Q: What does PET-MAD-S 1.6 (machine-learned potential) give for magnesium replacing aluminum in AlGa2N2As (P3m1, #156) (1 out of 4)?
A: The ΔE_sub is -0.11 eV.

Task: estimate the MACE-MPA-0 (machine-learned potential) result for Mn substituting for Sn in SnGe (R-3m) (1 in 14).
Answer: ΔE_sub 1.18 eV

Task: estimate the WC result for Pb substituting for Al (site 1 of 3) in GaAlAs2 (P1) (1 in 6) (remark: doubtful: it includes the strain energy of another functional's geometry).
Answer: ΔE_sub 2.01 eV

Task: estimate the SevenNet-0+D3(BJ) (machine-learned potential) result for gallium replacing tin (next to 5 S and 1 Se) in SnSSe (P1, #1) (1 out of 8).
Answer: ΔE_sub 0.20 eV